When SrMg2CoGa (#123) is calculated with r2SCAN meta-GGA, the quadrupole coupling size (Mg) is 15.3 MHz, the highest NQR line (Mg) is 4.44 MHz, the field gradient Vzz (Co) is 0.31 ×10²¹ V/m², the field gradient's asymmetry (Co) is 0.00, the quadrupole coupling size (Co) is 3.19 MHz and the highest NQR line (Co) is 0.684 MHz.

When LaNi4Zn (#187) is calculated with r2SCAN meta-GGA, the quadrupole coupling size (Zn) is 24.2 MHz and the highest NQR line (Zn) is 7.26 MHz.

We ran r2SCAN+U on BaLa2Co3O9 (#147) and found that its quadrupole coupling size (La) is 9.75 MHz and its highest NQR line (La) is 2.03 MHz.

We ran r2SCAN+rVV10 on NH4TcO4 (I41/a) and found that its quadrupole coupling size (H) is 0.208 MHz, its highest NQR line (H) is 0.157 MHz, its field gradient Vzz (Tc) is 0.64 ×10²¹ V/m², its field gradient's asymmetry (Tc) is 0.00, its quadrupole coupling size (Tc) is 2.00 MHz and its highest NQR line (Tc) is 0.333 MHz.

We ran r2SCAN meta-GGA on VCo2Pd (R-3m) and found that its quadrupole coupling size (Pd) is 96.2 MHz and its highest NQR line (Pd) is 27.9 MHz.

When K2Hf3OF12 (#166) is calculated with r2SCAN meta-GGA, the quadrupole coupling size (O) is 0.091 MHz and the highest NQR line (O) is 0.027 MHz.

We ran r2SCAN meta-GGA on LaRh2Ge (#63) and found that its quadrupole coupling size (Ge) is 18.2 MHz and its highest NQR line (Ge) is 3.03 MHz.

We ran r2SCAN+rVV10 on CaHfSb (#129) and found that its quadrupole coupling size (Hf) is 933 MHz, its highest NQR line (Hf) is 200 MHz, its field gradient Vzz (Sb) is 2.16 ×10²¹ V/m², its field gradient's asymmetry (Sb) is 0.00, its quadrupole coupling size (Sb) is 28.4 MHz and its highest NQR line (Sb) is 8.51 MHz.

When BaZnGa (#2) is calculated with r2SCAN meta-GGA, the quadrupole coupling size (Zn) is 19.9 MHz, the highest NQR line (Zn) is 5.60 MHz, the field gradient Vzz (Ga) is -7.77 ×10²¹ V/m², the field gradient's asymmetry (Ga) is 0.35, the quadrupole coupling size (Ga) is 32.1 MHz and the highest NQR line (Ga) is 16.4 MHz.

We ran r2SCAN meta-GGA on Mg2ZnIn (#123) and found that its quadrupole coupling size (Zn) is 0.355 MHz, its highest NQR line (Zn) is 0.106 MHz, its field gradient Vzz (In) is -0.77 ×10²¹ V/m², its field gradient's asymmetry (In) is 0.00, its quadrupole coupling size (In) is 14.5 MHz and its highest NQR line (In) is 2.41 MHz.

We ran r2SCAN+rVV10 on C20H36N6NiS2 (P-1) and found that its quadrupole coupling size (S) is 35.1 MHz and its highest NQR line (S) is 17.5 MHz.

When TiCuZn (#189) is calculated with r2SCAN meta-GGA, the quadrupole coupling size (Zn) is 7.42 MHz and the highest NQR line (Zn) is 2.22 MHz.